Computed values

## Sc₂Sn₂O₅ (Pcca)
r2SCAN+rVV10 results
net magnetic moment μ: 0.00 μB/atom